With DFT (PBE), we obtain for Ta$_{2}$O$_{5}$ (C2/m, #12) an a-axis lattice constant of 8.672 Å, a unit cell dimension b of 6.742 Å, a cell parameter along the c axis of 5.929 Å, a ρ$_{calc}$ of 5.663 g/cm³, a ⟨d$_{NN}$⟩ of 1.888 Å and a lattice parameter β (conventional cell) of 131.6 degrees. Experiment gives Ta2O5 (α, orthorhombic (low)) a density of 8.3 g/cm³.

Calculations on Al with DFT (PBE) yield an a-axis lattice constant of 4.042 Å, a ρ$_{calc}$ of 2.714 g/cm³, a ⟨d$_{NN}$⟩ of 2.858 Å and a mean interatomic distance between aluminum and its 12 nearest neighbouring atoms of 2.858 Å. As measured, Al (Fm-3m) has a = 4.05 Å and a density of 2.7 g/cm³ (cast).